thermal ALD of tungsten films on W(110) from W(CO)6, with HCOOH as the second reactant, doses: 10 Pa for 2 s then 100 Pa for 10 s, with 5 s purges by a mean-field microkinetic model on rev-vdW-DF2 (worse than guessing on published processes) (remark: this model missed its lab check; the model has no sink for the precursor's carbon, so any that stays limits growth; saturation is unsure, as dense layers rebuild the surface; no growth of W, with solid W17O47 favoured; that may be false, as this functional puts deposition too far uphill) -> net growth per cycle of tungsten at a deposition temperature of 100 °C 0.00 atoms/nm², net growth per cycle of tungsten at a deposition temperature of 200 °C 0.049 atoms/nm²